Simulation summary

GeV2S4Se2 (P-3m1) / rVV10 / mass per unit volume 4.293 g/cm^3 / mean nearest-neighbor separation 2.435 Å / cell length a 3.411 Å / c-axis length 17.69 Å / average of the 6 shortest interatomic distances from the Ge site 2.433 Å